Computed values

ordered IrSe1.5Te0.5 in P3m1, no. 156
functional: optB86b-vdW
density of electronic states g(E) within roughly 0.2 eV on either side of the Fermi level: 0.720 states/eV per atom

defect chalcopyrite ZnGa2Se4 in I-4, no. 82, (001) in-plane biaxial strain of +3%
functional: DFT-LDA
orientationally averaged effective hole mass (harmonic average): 0.510 m0
strain energy per atom: 7.745 meV/atom
mean in-plane stress σ∥ (positive = tensile): 1.736 GPa

ordered Zr0.5Ti0.5Si2 in Amm2, no. 38, (001) in-plane biaxial strain of +1%
functional: DFT (PBEsol)
density of electronic states g(E) within roughly 0.2 eV on either side of the Fermi level: 0.244 states/eV per atom
strain energy per atom: 2.923 meV/atom
mean in-plane stress σ∥ (positive = tensile): 3.137 GPa

O3 Sc2 in R-3c, no. 167, under uniaxial strain of -1% in the [0001] direction
functional: DFT (PBE)
theoretical energy gap: 4.21 eV
experimental value: unstrained O3 Sc2 (cubic, Ia-3): band gap 6.0 eV

As2 In4 N1 P1 in Cm, no. 8, (001) in-plane biaxial strain of +2%
functional: DFT (PBE)
volume: 25.4 Å^3/atom

ordered NbSe0.5S0.5 in P-6m2, no. 187, in the V2SeS lattice
functional: DFT (PBEsol)
mean NN distance: 2.395 Å
average nearest-neighbor distance at the 6-coordinate Nb site: 2.422 Å

rock-salt CdSe, initial structure: Pnma
functional: PBE+D3(BJ)
ν (Hill average): 0.304
experimental value: CdSe (P63mc): Poisson's ratio 0.37

ordered In0.8Al0.2Sb in R3m, no. 160
functional: rev-vdW-DF2
heat of formation: -0.10 eV/atom

As2 Ge2 Te5 in P-3m1, no. 164, under uniaxial strain of +0.5% in the [11-20] direction
functional: rev-vdW-DF2
theoretical energy gap: 0.29 eV

Ge1 Sn5 in I-4m2, no. 119, at p = 1 GPa
functional: DFT (PBEsol)
unit-cell edge length a: 4.491 Å
cell length c: 19.08 Å
mass per unit volume: 5.750 g/cm³
mean NN distance: 2.732 Å
average nearest-neighbor distance at the 4-coordinate Sn site: 2.768 Å

Al2 Ga1 In1 O6 in Cm, no. 8, (010) in-plane biaxial strain of +1.5%
functional: DFT (PBEsol)
electron effective mass: 0.29 m0

Ca1 Fe4 O8 Zn1 in R3m, no. 160, under uniaxial strain of -3% in the [1-100] direction
functional: DFT (PBE)
volume: 11.2 Å^3/atom

SnSc2Se4, sheet
functional: LDA (VWN)
theoretical min. direct gap: 0.816 eV

B1 Ga1 P2 in P-6m2, no. 187
functional: r2SCAN+rVV10
unit-cell edge length a: 3.601 Å
cell length c: 7.314 Å
mass per unit volume: 2.880 g/cm³
mean NN distance: 2.079 Å

Co2 Cu1 in I4/mmm, no. 139
functional: DFT (PBE)
ħω_p,c: 5.904 eV
ρ0λ averaged over transport directions: 6.043 10⁻¹⁶ Ω m²
basal-plane ρλ: 5.309 10⁻¹⁶ Ω m²
c-axis resistivity scaling figure of merit (ρ0λ): 8.351 10⁻¹⁶ Ω m²

InGa3S4 in P3m1
functional: r2SCAN+D3(BJ)
remark: doubtful
electron effective mass: 0.20 m0